Relaxed structures from a DFT study of interstitial Be at the As core of the 30° Shockley partial in GaAs (F-43m)

They can include metastable forms and reference structures, such as a clean host or a free molecule. Learned potentials proposed many of the starting structures, and made any amorphous part.

The defect in the dipole's cell (As288BeGa288), relaxed in r2SCAN:
577
Lattice="21.4436 -19.6645 0.9696 20.3312 19.6645 -0.8532 0 0 16.0337" pbc="T T T"
As 12.497 9.408 -0.36
Ga 28.728 10.236 -0.287
As 17.198 6.134 -0.184
As 24.155 6.125 -0.153
Ga 19.52 6.943 -0.151
Ga 26.461 6.941 -0.206
As 19.493 9.397 -0.164
As 26.431 9.395 -0.21
Ga 14.832 10.217 -0.233
Ga 21.81 10.211 -0.158
As 14.857 12.677 -0.205
Ga 24.125 13.484 -0.15
Ga 17.263 3.681 -0.118
Ga 24.222 3.672 -0.099
As 21.813 12.667 -0.122
Ga 17.189 13.488 -0.131
As 24.157 15.942 -0.075
Ga 22.031 0.401 0.044
As 17.251 15.943 -0.045
Ga 19.581 16.777 -0.017
Be 9.453 -0.656 0.143
As 12.872 -0.432 0.133
Ga 15.152 0.413 0.053
Ga 26.863 -2.858 0.236
Ga 12.963 -2.892 0.276
As 31.644 -3.586 0.394
Ga 10.709 -6.223 0.459
Ga 31.624 -6.067 0.494
As 10.696 -3.785 0.469
As 8.39 -6.99 0.597
Ga 6.13 -2.897 0.731
Ga 33.999 -2.807 0.861
As 6.255 -0.42 0.884
Ga 3.972 0.429 0.943
As 41.213 -0.425 1.106
Ga 38.926 0.413 1.164
As 4.228 2.88 1.201
As 34.16 -0.366 1.28
Ga 6.582 3.686 1.27
As 6.641 6.144 1.368
Ga 34.489 3.747 1.505
As 34.528 6.188 1.535
Ga 8.986 6.929 1.556
Ga 11.33 10.255 1.617
As 11.422 2.809 1.699
As 32.19 2.996 1.674
As 13.69 6.131 1.724
Ga 29.91 7.001 1.67
As 29.892 9.442 1.692
Ga 13.744 3.674 1.802
Ga 27.682 3.68 1.848
As 27.624 6.137 1.789
Ga 16.02 6.946 1.806
As 16.003 9.403 1.785
As 22.963 9.389 1.843
Ga 18.329 10.215 1.838
Ga 25.272 10.201 1.805
As 25.262 12.652 1.839
As 18.435 2.858 1.909
As 25.385 2.857 1.909
Ga 20.748 3.671 1.919
As 20.682 6.123 1.861
Ga 22.995 6.936 1.852
As 18.343 12.671 1.874
Ga 20.664 13.49 1.893
As 23.223 -0.42 2.046
As 30.043 -0.409 1.952
Ga 25.523 0.404 2.007
As 20.716 15.946 1.976
Ga 23.034 16.78 1.958
As 16.265 -0.413 2.097
Ga 18.567 0.408 2.058
As 18.729 -16.788 2.209
Ga 21.04 -15.957 2.177
As 21.046 -3.685 2.188
Ga 16.401 -2.865 2.209
Ga 23.358 -2.87 2.19
Ga 11.745 0.404 2.152
As 21.107 -13.502 2.252
Ga 16.499 -12.668 2.311
Ga 23.426 -12.682 2.263
As 16.504 -10.218 2.333
As 23.451 -10.226 2.289
Ga 18.813 -9.405 2.289
Ga 25.776 -9.414 2.333
As 18.792 -6.952 2.271
As 25.77 -6.957 2.305
Ga 14.152 -6.148 2.344
Ga 21.103 -6.137 2.256
As 14.104 -3.693 2.292
As 28.054 -3.679 2.283
Ga 30.374 -2.821 2.319
As 9.535 -0.598 2.253
Ga 28.095 -6.135 2.377
Ga 32.168 0.655 2.375
As 30.452 -10.259 2.483
Ga 11.872 -9.421 2.453
As 11.851 -6.971 2.473
As 32.794 -6.934 2.535
Ga 9.546 -3.019 2.518
Ga 7.232 -6.206 2.627
As 7.241 -3.764 2.699
Ga 35.136 -6.149 2.757
As 35.19 -3.692 2.843
Ga 37.546 -2.89 2.938
Ga 7.431 0.449 2.917
As 2.862 -0.418 2.958
Ga 0.567 0.42 3.023
As 37.785 -0.437 3.148
Ga 35.503 0.365 3.245
As 7.774 2.863 3.289
As 35.617 2.853 3.458
Ga 10.161 3.594 3.621
As 10.162 6.077 3.599
Ga 33.378 6.996 3.554
As 12.496 9.407 3.65
Ga 31.084 3.849 3.688
As 31.051 6.264 3.677
Ga 12.493 6.933 3.701
Ga 28.738 10.221 3.721
As 14.934 2.851 3.847
As 28.843 2.862 3.84
As 17.193 6.127 3.826
Ga 26.467 6.947 3.8
As 19.491 9.394 3.844
As 26.433 9.398 3.798
Ga 14.829 10.222 3.776
As 14.848 12.684 3.806
As 21.92 2.853 3.932
Ga 17.258 3.674 3.894
Ga 24.223 3.67 3.907
As 24.161 6.124 3.853
Ga 19.515 6.939 3.858
Ga 21.809 10.209 3.851
As 21.815 12.666 3.887
Ga 17.181 13.49 3.881
Ga 24.127 13.485 3.862
As 24.169 15.943 3.939
Ga 22.061 0.402 4.037
Ga 28.915 0.381 3.977
As 17.236 15.945 3.974
Ga 19.565 16.778 3.994
As 19.765 -0.416 4.054
As 26.631 -0.422 4.054
Ga 15.096 0.408 4.1
As 22.187 -16.783 4.172
Ga 17.577 -15.964 4.23
Ga 24.515 -15.954 4.184
As 17.577 -3.689 4.209
As 24.534 -3.692 4.217
Ga 19.879 -2.868 4.18
As 12.792 -0.436 4.224
As 17.641 -13.505 4.297
As 24.586 -13.498 4.267
Ga 19.95 -12.683 4.263
Ga 26.918 -12.685 4.333
As 19.968 -10.227 4.29
Ga 15.349 -9.409 4.346
Ga 22.283 -9.41 4.289
As 15.327 -6.96 4.331
As 22.269 -6.956 4.268
Ga 17.631 -6.14 4.274
Ga 24.589 -6.145 4.294
Ga 12.953 -2.888 4.306
Ga 26.851 -2.866 4.251
As 13.047 -10.231 4.425
As 26.952 -10.224 4.351
As 29.299 -6.934 4.408
As 31.659 -3.584 4.398
Ga 29.286 -9.407 4.459
Ga 10.689 -6.174 4.504
Ga 31.63 -6.066 4.5
As 10.668 -3.715 4.549
As 8.39 -6.998 4.611
Ga 6.151 -2.904 4.746
Ga 34.038 -2.845 4.853
As 6.332 -0.437 4.908
Ga 32.252 0.651 4.858
Ga 4.037 0.426 4.972
As 41.162 -0.421 5.12
Ga 38.87 0.415 5.197
As 4.236 2.881 5.213
As 34.373 -0.432 5.273
Ga 6.582 3.697 5.285
As 6.641 6.152 5.378
Ga 34.51 3.752 5.48
As 34.536 6.191 5.535
As 32.227 2.976 5.636
Ga 8.985 6.935 5.563
Ga 11.329 10.258 5.625
As 11.384 2.782 5.716
As 13.678 6.112 5.734
Ga 29.905 7.003 5.71
As 29.893 9.439 5.716
Ga 13.725 3.648 5.814
Ga 27.673 3.682 5.827
As 27.619 6.137 5.798
Ga 16.011 6.935 5.814
As 15.998 9.394 5.79
Ga 18.326 10.207 5.845
Ga 25.272 10.196 5.815
As 30.242 -0.351 5.947
As 18.446 2.858 5.914
As 25.378 2.855 5.917
Ga 20.755 3.672 5.926
As 20.686 6.124 5.868
Ga 22.998 6.935 5.857
As 22.962 9.387 5.851
As 25.259 12.646 5.852
As 18.341 12.663 5.879
Ga 20.66 13.485 5.899
Ga 18.615 0.409 6.044
Ga 25.487 0.401 6.043
As 20.71 15.942 5.978
Ga 23.023 16.78 5.96
As 16.331 -0.424 6.068
As 23.199 -0.423 6.068
As 18.716 -16.786 6.221
Ga 21.031 -15.955 6.188
As 21.044 -3.687 6.198
Ga 16.424 -2.877 6.21
Ga 23.355 -2.873 6.2
As 21.102 -13.5 6.26
Ga 16.504 -12.667 6.314
Ga 23.422 -12.677 6.271
As 16.506 -10.218 6.34
As 23.451 -10.221 6.297
Ga 18.814 -9.405 6.298
Ga 25.778 -9.407 6.344
As 18.792 -6.953 6.28
As 25.777 -6.948 6.314
Ga 14.171 -6.168 6.345
Ga 21.102 -6.139 6.265
As 14.135 -3.716 6.286
As 28.076 -3.659 6.288
Ga 30.402 -2.784 6.318
Ga 11.629 0.378 6.27
Ga 11.885 -9.461 6.444
As 11.881 -7.027 6.446
Ga 28.105 -6.121 6.383
As 30.451 -10.255 6.492
As 32.79 -6.931 6.546
Ga 7.23 -6.216 6.639
Ga 9.526 -3.014 6.639
As 7.226 -3.776 6.728
Ga 35.13 -6.146 6.776
As 35.173 -3.688 6.877
As 2.836 -0.417 6.937
Ga 37.523 -2.877 6.956
Ga 0.556 0.424 7.004
Ga 7.342 0.436 6.991
As 37.7 -0.417 7.194
As 9.514 -0.618 7.271
Ga 35.406 0.446 7.33
As 7.755 2.857 7.301
As 35.597 2.904 7.479
Ga 10.149 3.604 7.633
As 10.155 6.083 7.607
Ga 33.378 6.977 7.564
Ga 31.085 3.725 7.674
As 31.072 6.177 7.677
Ga 12.49 6.934 7.708
As 12.495 9.407 7.656
Ga 28.727 10.222 7.732
As 14.954 2.852 7.849
As 28.814 2.883 7.839
As 17.199 6.133 7.832
Ga 26.461 6.936 7.811
As 26.43 9.387 7.808
Ga 14.83 10.215 7.783
As 14.853 12.675 7.811
Ga 28.999 0.439 7.912
As 21.921 2.852 7.943
Ga 17.268 3.682 7.897
Ga 24.224 3.671 7.917
As 24.155 6.123 7.864
Ga 19.52 6.942 7.865
As 19.491 9.395 7.853
Ga 21.807 10.207 7.859
As 21.806 12.662 7.896
Ga 17.184 13.487 7.884
Ga 24.116 13.478 7.869
As 24.136 15.933 7.946
As 26.699 -0.411 8.032
As 17.242 15.942 7.97
Ga 19.569 16.777 7.998
As 12.977 -0.462 8.149
As 19.752 -0.417 8.075
Ga 15.223 0.413 8.063
Ga 22.045 0.4 8.058
As 22.184 -16.781 8.178
Ga 17.575 -15.957 8.245
Ga 24.511 -15.948 8.191
As 17.579 -3.692 8.223
As 24.542 -3.684 8.224
Ga 19.88 -2.869 8.191
As 17.637 -13.499 8.308
As 24.584 -13.494 8.273
Ga 19.948 -12.68 8.273
Ga 26.917 -12.688 8.345
As 19.969 -10.224 8.299
Ga 22.284 -9.407 8.298
As 15.327 -6.97 8.345
As 22.272 -6.952 8.277
Ga 17.631 -6.145 8.286
Ga 24.593 -6.139 8.301
Ga 12.995 -2.924 8.299
Ga 26.862 -2.858 8.252
As 13.041 -10.244 8.44
As 26.95 -10.225 8.362
Ga 15.345 -9.42 8.357
As 29.295 -6.934 8.418
As 31.643 -3.584 8.411
Ga 29.284 -9.407 8.468
Ga 10.735 -6.315 8.482
Ga 31.624 -6.065 8.511
As 10.765 -3.905 8.497
As 8.395 -7.008 8.617
Ga 6.1 -2.901 8.75
Ga 33.999 -2.806 8.877
As 6.13 -0.428 8.91
Ga 3.891 0.447 8.991
As 41.188 -0.423 9.114
Ga 38.909 0.415 9.175
As 4.215 2.889 9.226
As 34.163 -0.364 9.295
Ga 6.581 3.684 9.298
As 6.637 6.144 9.393
Ga 34.489 3.746 9.524
As 34.528 6.187 9.556
Ga 8.982 6.933 9.574
Ga 11.329 10.256 9.633
As 11.434 2.809 9.697
As 32.19 2.995 9.692
As 13.693 6.131 9.737
Ga 29.91 6.992 9.688
As 29.895 9.43 9.71
As 9.585 -0.628 9.811
Ga 13.752 3.675 9.813
As 27.624 6.132 9.807
Ga 16.022 6.947 9.821
As 16.002 9.403 9.801
Ga 25.274 10.202 9.82
As 18.444 2.859 9.923
As 25.384 2.855 9.926
Ga 20.754 3.674 9.934
Ga 27.681 3.677 9.866
As 20.686 6.126 9.877
Ga 22.997 6.938 9.868
As 22.965 9.39 9.859
Ga 18.328 10.213 9.855
As 18.338 12.669 9.891
As 25.267 12.654 9.853
Ga 20.656 13.486 9.909
As 30.043 -0.408 9.971
Ga 25.523 0.402 10.027
As 20.698 15.941 9.993
Ga 23.009 16.775 9.972
As 16.321 -0.42 10.102
As 23.223 -0.42 10.068
Ga 11.777 0.394 10.078
Ga 18.607 0.41 10.072
As 18.721 -16.787 10.226
Ga 21.032 -15.952 10.194
As 21.048 -3.685 10.208
Ga 16.428 -2.873 10.223
Ga 23.36 -2.87 10.209
As 21.102 -13.498 10.269
Ga 16.499 -12.67 10.329
Ga 23.421 -12.678 10.28
As 23.448 -10.223 10.307
Ga 18.813 -9.406 10.308
As 18.793 -6.953 10.292
As 25.768 -6.954 10.324
Ga 21.105 -6.138 10.274
As 14.14 -3.717 10.306
As 28.053 -3.678 10.301
Ga 30.373 -2.821 10.337
As 16.505 -10.22 10.353
Ga 25.773 -9.41 10.353
Ga 14.172 -6.17 10.358
Ga 28.094 -6.134 10.395
Ga 9.566 -3.024 10.428
Ga 32.17 0.655 10.393
As 30.45 -10.256 10.5
Ga 11.888 -9.47 10.471
As 11.886 -7.037 10.485
As 32.793 -6.933 10.551
Ga 7.238 -6.198 10.637
As 7.253 -3.752 10.701
Ga 35.135 -6.149 10.774
Ga 7.478 0.404 10.803
As 35.188 -3.691 10.86
Ga 37.543 -2.889 10.956
As 2.778 -0.422 10.973
Ga 0.508 0.426 11.042
As 37.783 -0.436 11.168
Ga 35.502 0.365 11.265
As 7.803 2.821 11.288
As 35.614 2.854 11.479
Ga 10.18 3.593 11.623
As 10.167 6.076 11.608
Ga 33.38 6.991 11.581
Ga 31.085 3.848 11.707
As 31.052 6.263 11.697
Ga 12.497 6.936 11.713
As 12.497 9.409 11.665
Ga 28.738 10.22 11.734
As 17.198 6.131 11.841
Ga 26.467 6.946 11.816
As 26.434 9.397 11.814
Ga 14.829 10.223 11.793
As 14.848 12.685 11.823
As 14.946 2.857 11.856
As 28.843 2.861 11.858
Ga 17.266 3.678 11.906
Ga 24.222 3.67 11.925
As 24.161 6.124 11.871
Ga 19.519 6.942 11.874
As 19.493 9.396 11.86
Ga 21.81 10.21 11.867
As 21.814 12.666 11.901
Ga 17.18 13.49 11.899
Ga 24.126 13.484 11.871
As 24.164 15.942 11.943
Ga 28.915 0.381 11.996
As 21.92 2.854 11.95
As 17.233 15.945 11.992
Ga 19.56 16.777 12.015
As 12.843 -0.442 12.14
As 19.765 -0.415 12.085
As 26.63 -0.422 12.074
Ga 15.13 0.412 12.069
Ga 22.061 0.403 12.062
As 22.173 -16.78 12.19
Ga 17.574 -15.963 12.25
Ga 24.503 -15.945 12.202
As 17.581 -3.688 12.235
As 24.533 -3.691 12.237
Ga 19.882 -2.867 12.202
As 17.639 -13.504 12.317
As 24.58 -13.492 12.285
Ga 19.948 -12.682 12.283
As 19.966 -10.226 12.31
Ga 22.282 -9.409 12.308
As 22.268 -6.955 12.288
Ga 17.634 -6.14 12.296
Ga 24.588 -6.143 12.313
Ga 12.971 -2.897 12.296
Ga 26.851 -2.866 12.27
Ga 26.914 -12.685 12.353
As 26.951 -10.223 12.37
Ga 15.35 -9.411 12.369
As 15.33 -6.962 12.359
As 29.299 -6.934 12.426
As 31.659 -3.584 12.416
As 13.05 -10.237 12.461
Ga 29.285 -9.407 12.478
Ga 10.705 -6.21 12.472
Ga 31.629 -6.066 12.517
As 10.696 -3.76 12.458
As 8.394 -6.999 12.618
Ga 6.141 -2.894 12.741
As 6.273 -0.419 12.825
Ga 34.038 -2.846 12.872
Ga 3.989 0.43 12.938
Ga 32.254 0.65 12.877
As 41.148 -0.422 13.154
Ga 38.861 0.414 13.225
As 4.233 2.879 13.22
As 34.375 -0.432 13.294
Ga 6.593 3.672 13.278
As 6.645 6.135 13.386
Ga 34.51 3.752 13.502
As 34.536 6.192 13.562
Ga 8.988 6.925 13.575
Ga 11.329 10.256 13.642
As 11.423 2.819 13.715
As 32.228 2.975 13.655
As 13.691 6.131 13.747
Ga 29.905 7.008 13.727
As 29.892 9.446 13.732
Ga 13.75 3.674 13.826
Ga 27.673 3.684 13.844
As 27.62 6.14 13.815
Ga 16.021 6.947 13.829
As 16.004 9.403 13.807
Ga 25.273 10.2 13.829
As 18.441 2.859 13.933
As 25.378 2.856 13.935
Ga 20.753 3.672 13.944
As 20.685 6.125 13.885
Ga 22.997 6.936 13.874
As 22.964 9.389 13.867
Ga 18.331 10.212 13.862
As 18.346 12.667 13.896
As 25.261 12.651 13.862
Ga 20.665 13.488 13.915
As 30.243 -0.351 13.965
As 20.718 15.944 13.994
Ga 23.034 16.78 13.971
As 9.479 -0.59 14.068
As 16.294 -0.415 14.09
As 23.196 -0.422 14.092
Ga 11.72 0.413 14.139
Ga 18.589 0.41 14.067
Ga 25.485 0.403 14.063
As 18.712 -16.787 14.24
Ga 21.027 -15.954 14.207
As 21.042 -3.686 14.221
Ga 16.412 -2.867 14.228
Ga 23.353 -2.872 14.221
As 21.1 -13.499 14.28
Ga 16.504 -12.665 14.336
Ga 23.42 -12.675 14.291
As 23.451 -10.22 14.316
Ga 18.813 -9.403 14.319
As 18.79 -6.951 14.304
As 25.777 -6.948 14.331
Ga 21.101 -6.138 14.286
As 14.118 -3.701 14.305
As 28.077 -3.66 14.305
Ga 30.402 -2.784 14.336
As 16.505 -10.216 14.365
Ga 25.777 -9.406 14.361
Ga 14.161 -6.155 14.363
Ga 28.106 -6.121 14.401
As 30.452 -10.262 14.507
Ga 11.878 -9.436 14.469
As 11.864 -6.992 14.468
Ga 9.531 -3.027 14.495
As 32.79 -6.933 14.563
Ga 7.231 -6.208 14.644
As 7.228 -3.763 14.719
Ga 35.13 -6.147 14.794
As 35.174 -3.689 14.896
As 2.858 -0.418 14.945
Ga 7.348 0.457 14.881
Ga 37.524 -2.878 14.976
Ga 0.572 0.422 15.025
As 37.701 -0.419 15.222
As 7.777 2.855 15.306
Ga 35.407 0.444 15.353
As 35.599 2.901 15.498
Ga 10.173 3.595 15.645
As 10.162 6.077 15.622
Ga 33.373 6.993 15.585
Ga 31.086 3.73 15.692
As 31.071 6.182 15.694
Ga 12.495 6.935 15.724
Ga 29.001 0.441 15.928
As 14.945 2.857 15.869
As 28.815 2.885 15.856
As 26.701 -0.41 16.049
As 21.917 2.853 15.961
As 19.73 -0.415 16.098
As 22.19 -16.782 16.192
Ga 24.518 -15.952 16.202
As 17.563 -3.683 16.244
As 24.543 -3.684 16.242
Ga 19.868 -2.866 16.211
Ga 17.577 -15.958 16.265
As 17.639 -13.501 16.327
As 24.587 -13.498 16.289
Ga 19.949 -12.681 16.293
As 19.97 -10.225 16.318
Ga 22.286 -9.407 16.317
As 22.274 -6.953 16.295
Ga 17.621 -6.137 16.305
Ga 24.594 -6.139 16.319
Ga 26.921 -12.694 16.353
As 26.953 -10.23 16.375
Ga 15.339 -9.408 16.376
As 15.314 -6.956 16.367
As 29.296 -6.937 16.434
As 13.032 -10.222 16.465
Ga 29.286 -9.411 16.484
